Computed values

Calculations on a surface W atom (bonded to 10 W, and to C of the adsorbate; level with the adsorbate-free surface's top heavy atom) beside intact adsorbed aniline on bare W(110) (coverage 0.88 per nm²) with r²SCAN ΔSCF on r²SCAN+rVV10 geometries (remark: its lab check passed, but had no case like this) yield a W 4f7/2 binding energy (referenced to the Fermi level, calibrated to one measured line) of 31.17 eV, a W 4f7/2 core-level shift with respect to the substrate line of -0.22 eV, a W 4f7/2 core-level shift excluding final-state screening, relative to the same line of the substrate of -0.10 eV and a screening component of the substrate-referenced tungsten 4f7/2 binding-energy shift of -0.12 eV.